Computed values

Task: estimate the PBEsol ΔSCF on r²SCAN+rVV10 geometries result for a surface Mo atom (bonded to O and 10 Mo, and to 2 C of the adsorbate; 0.9 Å below the adsorbate-free surface's top heavy atom) beside intact adsorbed RuCpEt(CO)2 on Mo(110) with half a monolayer of O adsorbed at three-fold hollows in a (2×1) pattern (coverage 0.89 per nm²) (remark: its lab check passed, but had no case like this).
Answer: core-level Mo 3d5/2 binding energy (from the Fermi level, calibrated to one measured line) 228.24 eV and core-level Mo 3d5/2 binding-energy shift (relative to the substrate's own line) 0.35 eV

Q: What does HSE06 ΔSCF on r²SCAN+rVV10 geometries give for a Mo atom (in ClMoO2; bonded to 2 O and Cl, and to 2 O of the surface) of the adsorbed product of the step O-H* + MoO2Cl2 → O-MoO2Cl* + HCl on AlN(10-10) slab with each top Al terminated by a single OH and each top N by a single H (coverage 1.08 per nm²) (remark: its lab check passed, but had no case like this; the surface is metastable, as it has a lower form; its calibration, in a metal, may not carry over; the product may have lower forms; less sure, as electrons probably drifted into a level that the hole pulls down; functionals disagree widely; less sure for a transition metal in a compound)?
A: The core-level Mo 3d5/2 binding energy (from the vacuum level of the adsorbate-free surface, calibrated to one measured line) is 238.11 eV.

Task: estimate the PBEsol ΔSCF on r²SCAN geometries result for a Mo atom (bonded to 2 O at 2.18 to 2.24 Å and 8 Mo at 2.64 to 3.22 Å; in the electrode's outer plane) in a stack of monoclinic HfO2(010) between Mo(110) electrodes (remark: atoms' shifts narrowly missed their lab check; one small model of the interface).
Answer: core-level Mo 3d5/2 binding energy (from the Fermi level, calibrated to one measured line) 228.32 eV, core-level Mo 3d binding-energy shift (relative to the mean line inside the electrode) 0.14 eV, initial-state part of the Mo 3d shift (relative to the mean line inside the electrode) 0.34 eV and final-state (screening) part of the Mo 3d shift (relative to the mean line inside the electrode) -0.20 eV

Task: estimate the HSE06 ΔSCF on r²SCAN+rVV10 geometries result for a Mo atom (bonded to 2 O and 2 Cl, and to 2 O of the surface) of intact adsorbed MoO2Cl2 on a-InGaZnO4 functionalized with OH at 6.9 groups/nm² (coverage 0.86 per nm²) (remark: its lab check passed, but had no case like this; one small patch, and a learned potential made the glass; the surface is metastable, as it has a lower form; partly dissociated, with a bond stretched by over 18%; its calibration, in a metal, may not carry over; at best metastable, as a reacted form is lower; a bond of the surface opens; less sure, as electrons probably drifted into a level that the hole pulls down; functionals disagree widely; less sure for a transition metal in a compound).
Answer: core-level Mo 3d5/2 binding energy (from the vacuum level of the adsorbate-free surface, calibrated to one measured line) 238.05 eV

Q: What does RPBE ΔSCF on r²SCAN+rVV10 geometries give for a Mo atom (in MoO2; bonded to 2 O, and to 4 Pt of the surface) of the adsorbed product of the step MoO2Cl* → MoO2* + Cl* (earlier: MoO2Cl2 dissociates at its bond to Cl) on bare (111)-oriented platinum surface (coverage 0.94 per nm²) (remark: its lab check passed, but had no case like this; the program warned about the relaxation's electronic state; its calibration, in a metal, may not carry over; the product may have lower forms; less sure for a transition metal in a compound)?
A: The core-level Mo 3d5/2 binding energy (from the Fermi level, calibrated to one measured line) is 229.18 eV.

Task: estimate the r²SCAN ΔSCF on r²SCAN+rVV10 geometries result for a Mo atom (in ClMoO2; bonded to 2 O and Cl, and to 2 O of the surface) of the adsorbed product of the step O-H* + MoO2Cl2 → O-MoO2Cl* + HCl on a-HfO2 functionalized with OH at 6.7 groups/nm² (coverage 0.84 per nm²) (remark: its lab check passed, but had no case like this; one small patch, and a learned potential made the glass; its calibration, in a metal, may not carry over; the product may have lower forms; less sure, as electrons probably drifted into a level that the hole pulls down; functionals disagree widely; less sure for a transition metal in a compound).
Answer: core-level Mo 3d5/2 binding energy (from the vacuum level of the adsorbate-free surface, calibrated to one measured line) 236.96 eV

Task: estimate the r²SCAN ΔSCF on r²SCAN+rVV10 geometries result for a Mo atom (in MoO2; bonded to 2 O, and to 3 Co of the surface) of the adsorbed product of the step MoO2Cl* → MoO2* + Cl* (earlier: MoO2Cl2 dissociates at its bond to Cl) on bare Co(0001) (coverage 1.19 per nm²) (remark: its lab check passed, but had no case like this; its calibration, in a metal, may not carry over; the product may have lower forms; less sure for a transition metal in a compound).
Answer: core-level Mo 3d5/2 binding energy (from the Fermi level, calibrated to one measured line) 228.46 eV

Task: estimate the RPBE ΔSCF on r²SCAN+rVV10 geometries result for a Mo atom (bonded to 2 O and 2 Cl, and to N of the surface) of intact adsorbed MoO2Cl2 on bare cubic TaN(100), distorted (coverage 0.65 per nm²) (remark: its lab check passed, but had no case like this; the thin slab distorts; the surface is metastable, as it has a lower form; the slab is probably too thin, so it may be 0.4 eV off; its calibration, in a metal, may not carry over; less sure for a transition metal in a compound).
Answer: core-level Mo 3d5/2 binding energy (from the Fermi level, calibrated to one measured line) 228.59 eV

Task: estimate the HSE06 ΔSCF on r²SCAN+rVV10 geometries result for a Mo atom (in Cl3MoO; bonded to O and 3 Cl, and to O of the surface) of reacted MoOCl4 (split into Cl3MoO (on O) and Cl (on Si)) on non-crystalline SiO2 carrying 4.1 fluorine atoms per nm² of surface (coverage 0.69 per nm²) (remark: its lab check passed, but had no case like this; one small patch, and a learned potential made the glass; the surface is metastable, as it has a lower form; its calibration, in a metal, may not carry over; other products may be lower; less sure, as electrons probably drifted into a level that the hole pulls down; functionals disagree widely; less sure for a transition metal in a compound).
Answer: core-level Mo 3d5/2 binding energy (from the vacuum level of the adsorbate-free surface, calibrated to one measured line) 240.39 eV

Task: estimate the PBEsol ΔSCF on r²SCAN+rVV10 geometries result for a Mo atom (in C10H24MoN3; bonded to 3 N, and to O of the surface) of the adsorbed product of the step O-H* + Mo(NtBu)2(NMe2)2 → O-Mo(NtBu)2(NMe2)* + HNMe2 on surface-hydroxylated (0001) α-Al2O3 (areal density of bridging OH = 15.3 nm⁻²) (coverage 0.73 per nm²) (remark: its lab check passed, but had no case like this; its calibration, in a metal, may not carry over; the product may have lower forms; less sure for a transition metal in a compound).
Answer: core-level Mo 3d5/2 binding energy (from the vacuum level of the adsorbate-free surface, calibrated to one measured line) 234.65 eV

Task: estimate the RPBE ΔSCF on r²SCAN+rVV10 geometries result for a Mo atom (bonded to 2 O and 2 Cl) of gaseous dichlorodioxomolybdenum (MoO2Cl2) (isolated molecule) (remark: its lab check passed, but lacked some of these elements; its calibration, in a metal, may not carry over; functionals disagree widely; less sure for a transition metal in a compound).
Answer: core-level Mo 3d5/2 binding energy (from the vacuum level, calibrated to one measured line) 239.15 eV

Q: What does PBEsol ΔSCF on r²SCAN+rVV10 geometries give for a Mo atom (bonded to 6 F, and to N of the surface) of intact adsorbed MoF6 on clean TiN(100) surface (coverage 0.86 per nm²) (remark: its lab check passed, but had no case like this; its calibration, in a metal, may not carry over; less sure for a transition metal in a compound)?
A: The core-level Mo 3d5/2 binding energy (from the Fermi level, calibrated to one measured line) is 230.08 eV.

Q: What does r²SCAN ΔSCF on HSE06+D3(BJ) geometries give for the mean line of the regular Mo atoms inside the monolayer MoS2 in a stack of a-Al2O3/ML-MoS2 (remark: one small model of the interface)?
A: The core-level Mo 3d5/2 binding energy (from the valence band maximum of monolayer MoS2, calibrated to one measured line) is 228.50 eV.

Q: What does r²SCAN ΔSCF on r²SCAN+rVV10 geometries give for a Mo atom (in ClMoO2; bonded to 2 O and Cl, and to Cu of the surface) of the adsorbed product of the step MoO2Cl2 → MoO2Cl* + Cl* on bare (111)-oriented copper surface (coverage 1.14 per nm²) (remark: its lab check passed, but had no case like this; its calibration, in a metal, may not carry over; the product may have lower forms; less sure for a transition metal in a compound)?
A: The core-level Mo 3d5/2 binding energy (from the Fermi level, calibrated to one measured line) is 229.56 eV.

Task: estimate the PBEsol ΔSCF on r²SCAN+rVV10 geometries result for a Mo atom (in MoO2; bonded to 2 O, and to 2 Ir of the surface) of the adsorbed product of the step MoO2Cl* → MoO2* + Cl* (earlier: MoO2Cl2 dissociates at its bond to Cl) on bare (111)-oriented iridium surface (coverage 0.98 per nm²) (remark: its lab check passed, but had no case like this; its calibration, in a metal, may not carry over; the product may have lower forms; less sure for a transition metal in a compound).
Answer: core-level Mo 3d5/2 binding energy (from the Fermi level, calibrated to one measured line) 228.81 eV

Q: What does RPBE ΔSCF on r²SCAN+rVV10 geometries give for a Mo atom (bonded to O and 4 Cl, and to Al and Ru of the surface) of intact adsorbed MoOCl4 on clean RuAl(110) surface (coverage 1.00 per nm²) (remark: its lab check passed, but had no case like this; its calibration, in a metal, may not carry over; at best metastable, as a reacted form is lower; less sure for a transition metal in a compound)?
A: The core-level Mo 3d5/2 binding energy (from the Fermi level, calibrated to one measured line) is 228.53 eV.

Task: estimate the r²SCAN ΔSCF on r²SCAN+rVV10 geometries result for a Mo atom (in Cl3MoO; bonded to O and 3 Cl, and to 3 Al of the surface) of the adsorbed product of the step MoOCl4 → MoOCl3* + Cl* on bare (111)-oriented aluminum surface (coverage 0.91 per nm²) (remark: its lab check passed, but had no case like this; its calibration, in a metal, may not carry over; the product may have lower forms; less sure for a transition metal in a compound).
Answer: core-level Mo 3d5/2 binding energy (from the Fermi level, calibrated to one measured line) 228.78 eV